With DFT-PBEsol, we obtain for a neutral As-on-P antisite (As<sub>P</sub>) (site 2 of 3) in InGa<sub>6</sub>P<sub>3</sub>As<sub>4</sub> in #160 (42-atom cell, from the pure elements) (remark: doubtful: it relaxed to a cell whose proportions differ from the given one's by over 8%) a formation energy E<sub>f</sub> of 0.24 eV.
With vdW-DF-C09, we obtain for Y4CoIrPd in P2/m (remark: doubtful: it includes the strain energy of another functional's geometry) a ΔH<sub>mix</sub> relative to Y<sub>4</sub>Ir<sub>2</sub>Pd (R-3m) and Y<sub>4</sub>Co<sub>2</sub>Pd (R-3m) of 3.887 meV per atom.
Calculations on the (11-20) face of HgSnS in #156 (3.9 Å film) with PET-OMAD-S (machine-learned potential) yield a specific surface energy of 0.32 J m⁻².
Calculations on the (110) surface of RuSn4 in Ccce (11.0 Å film) with DFT-r2SCAN yield a N(E) within ~0.2 eV of E<sub>F</sub> of 0.484 states/eV per atom.
With PET-MAD-S 1.6 (machine-learned potential), we obtain for Zr2SnWS6Se2 in Cm (remark: doubtful: it includes the strain energy of another functional's geometry) a ΔH<sub>mix</sub> relative to ZrSnS<sub>3</sub>Se (Pm) and ZrWS<sub>3</sub>Se (Pm) of 5.254 meV per atom.
With DFT-r2SCAN, we obtain for K<sub>2</sub>NaYCl<sub>6</sub> in #148 an E<sub>form</sub> of -2.41 eV per atom.
Calculations on a neutral Se-site vacancy (V<sub>Se</sub>) (site 5 of 5) in Mg<sub>2</sub>Cd<sub>4</sub>SSe<sub>5</sub> in #6 (48-atom cell, from the pure elements) with PET-MAD-S 1.6 (machine-learned potential) yield a formation energy E<sub>f</sub> of 3.98 eV.
Calculations on a neutral Pt-site vacancy (V<sub>Pt</sub>) in HfFe<sub>4</sub>Pt in #216 (24-atom cell) with HSE12s yield a N(E) within ~0.4 eV of E<sub>F</sub> of 0.386 states/eV per atom, a spin polarization near the Fermi level of -19.63 % and a maximum local spin moment of 3.317 μB.
With DFT-HSE06, we obtain for the (10-10) surface of In2GaP2As in P-3m1 (9.9 Å film) a calculated band gap of 0.00 eV.
Calculations on Ta<sub>3</sub>W<sub>5</sub> in #123 with DFT-PBEsol yield a N(E) within ~0.2 eV of E<sub>F</sub> of 0.448 states/eV per atom.
With DFT-PBEsol, we obtain for a neutral Sb-on-P antisite (site 4 of 6) in Ga3Al4P6Sb in R3m (42-atom cell, from the pure elements) a formation energy E<sub>f</sub> of 0.86 eV.
With r²SCAN+D3(BJ), we obtain for the (10-10) surface of Sc2ZrO in P63/mmc (8.2 Å film) an electron work function of 2.90 eV.
With DFT-PBEsol, we obtain for Y<sub>2</sub>AgZn<sub>3</sub>Ga<sub>4</sub> in #115 a N(E) within ~0.4 eV of E<sub>F</sub> of 0.345 states/eV per atom.
Calculations on the (101) face of MnFe<sub>4</sub>Ni<sub>5</sub> in #83 (8.9 Å film) with DFT-HSE06 (remark: doubtful: it includes the strain energy of another functional's geometry) yield a specific surface energy of 2.12 J m⁻².
With HSE12s+SOC, we obtain for the (110) face of MgPt<sub>2</sub>Al in #123 (6.1 Å film) a N(E) within ~0.2 eV of E<sub>F</sub> of 0.376 states/eV per atom.
Calculations on Ta<sub>2</sub>MoGa in #123 with DFT-PBEsol (remark: without LO-TO splitting) yield a highest Γ-point phonon frequency of 244 cm-1.